| Compound | System | Method | Remark | Adatom adsorption energy vs. free atom, sign chosen so that positive means bound [eV] |
|---|---|---|---|---|
| W/NiSi(010) (single adatom, clean surface, Pnma setting with b shortest) | adsorbate–surface reactions permitted | r2SCAN+rVV10 | this method missed its lab check; it reacts with the surface, and a lower structure may well be missing; the thin slab distorts; the surface is metastable, as it has a lower form | 6.83 |